When HfCuSi (space group Pnma) is calculated with r2SCAN, the colour parameter L* is 76, the a* coordinate in CIELAB color space is -2, the colour coordinate b* is 4 and the CIELAB chroma is 4.
We ran r2SCAN on MgAg₆Ga₄ (space group P-6m2) and found that its colour parameter L* is 84, its a* coordinate in CIELAB color space is 4, its colour coordinate b* is -2 and its CIELAB chroma is 4.
When Co4Zn5 (space group I4/mmm) is calculated with r2SCAN, the colour parameter L* is 76, the a* coordinate in CIELAB color space is -1, the colour coordinate b* is 0.00 and the CIELAB chroma is 1.
We ran r2SCAN on TiTaInC (space group P-6m2) and found that its colour parameter L* is 74, its a* coordinate in CIELAB color space is -1, its colour coordinate b* is -2 and its CIELAB chroma is 3.